Computed values

non-crystalline InGaZnO4, O atom (bonded to 3 Ga; 2.42 Å from the defect) at an O vacancy holding one H (charge -1; as H on metal; the missing O was bonded to 1 In, 2 Ga and 1 Zn; nearest metals Ga at 2.0 Å, Zn at 2.0 Å, Ga at 2.2 Å, In at 2.4 Å and Zn at 3.3 Å) by DFT (r2SCAN) (remark: not checked against measurements; a learned potential made the glass; it may ionize in a larger cell; metals trap two of the electrons, and in HSE06 such forms are almost never as stable as charge +1; without the cell's charged background, about 0.2 eV higher per unit of positive charge; with the core hole its sign may differ) → initial-state contribution to the O 1s binding energy shift from the average over O atoms in the defect-free film 0.66 eV, O 1s BE shift (initial state only, same atom, defective minus pristine) -0.07 eV